Simulation summary

| Formula | System | Functional | Remark | Hole effective mass m$_{h}$* harmonically averaged over directions [m_0] |
|---|---|---|---|---|
| double perovskite MgLa$_{2}$GeO$_{6}$ | (0001)-plane biaxial strain: -2% | TASK | doubtful | 1.700 |